silicon-I, In–Fe defect pair (In_Si–Fe_i), charge +1, spin 2, about Cs symmetry, nucleus: Si with 3 Si at 2.34 to 2.38 Å, 1 Fe at 2.41 Å and 1 In at 2.65 Å, 2.41 Å from the atom with the most spin, mean of 2 alike; r2SCAN on HSE06 geometries (remark: the isotropic part lacks core polarization); ²⁹Si isotropic hyperfine coupling constant -5.07 MHz; anisotropic HF interaction constant b for ²⁹Si (defined by A∥ = a + 2b) -3.38 MHz
4H-silicon carbide (space group P63mc, hexagonal), Fe atom occupying a Si lattice site, 4H polytype, charge -2, spin 2, on the hexagonal site of Si, about Cs symmetry, nucleus: Si with 4 C at 1.82 to 1.91 Å, 3.07 Å from the atom with the most spin, mean of 3 alike; DD-PBE0 on HSE06 geometries (remark: sensitive to the k-mesh; the isotropic part lacks core polarization); ²⁹Si isotropic hyperfine coupling constant -6.97 MHz; anisotropic HF interaction constant b for ²⁹Si (defined by A∥ = a + 2b) -0.51 MHz
alpha-quartz SiO2 (space group P3221), C on Si's site, charge +1, spin 1/2, about C1 symmetry, nucleus: Si with 4 O at 1.60 to 1.66 Å, 1.66 Å from the atom with the most spin; PBEsol on HSE06 geometries (remark: the isotropic part lacks core polarization); ²⁹Si isotropic hyperfine coupling constant 38.4 MHz; anisotropic HF interaction constant b for ²⁹Si (defined by A∥ = a + 2b) -0.89 MHz
β-silicon nitride, H–H defect pair (H_i–H_i), charge -1, spin 1/2, about Cs symmetry, nucleus: Si with 4 N at 1.71 to 1.74 Å, 5.58 Å from the atom with the most spin; DD-PBE0 on HSE06 geometries (remark: this charge is never the stable one; the isotropic part lacks core polarization); ²⁹Si isotropic hyperfine coupling constant -11.1 MHz; anisotropic HF interaction constant b for ²⁹Si (defined by A∥ = a + 2b) -0.60 MHz
sinoite (disilicon dinitride oxide), Ti atom occupying a Si lattice site, charge -2, spin 1, about C1 symmetry, nucleus: Si with 3 N at 1.64 to 1.76 Å and 1 O at 1.65 Å, 2.98 Å from the atom with the most spin, mean of 2 alike; DD-PBE0 on HSE06 geometries (remark: this charge is never the stable one; the ground state is unsure; the isotropic part lacks core polarization); ²⁹Si isotropic hyperfine coupling constant -12.0 MHz; anisotropic HF interaction constant b for ²⁹Si (defined by A∥ = a + 2b) 0.51 MHz
zircon-type hafnium silicate, Hf-site vacancy, charge -1, spin 1/2, about C1 symmetry, nucleus: Si with 4 O at 1.63 Å, 3.45 Å from the atom with the most spin; r2SCAN on HSE06 geometries (remark: this charge is never the stable one; the isotropic part lacks core polarization); ²⁹Si isotropic hyperfine coupling constant 1.49 MHz; anisotropic HF interaction constant b for ²⁹Si (defined by A∥ = a + 2b) -0.35 MHz
zinc-blende Si0.5Ge0.5, C–H defect pair (C_Si–H_i), an ordered alloy, charge 0, spin 1/2, about C3v symmetry, nucleus: Si with 4 Ge at 2.35 to 2.40 Å, 2.35 Å from the atom with the most spin, mean of 3 alike; DD-PBE0 on HSE06 geometries (remark: the isotropic part lacks core polarization); ²⁹Si isotropic hyperfine coupling constant 11.9 MHz; anisotropic HF interaction constant b for ²⁹Si (defined by A∥ = a + 2b) 0.79 MHz